Computed values

Q: What does PBEsol give for the (110) surface of C1 Ge1 Si1 (I41md) (film 7.1 angstroms in thickness)?
A: The electron affinity is 4.73 eV.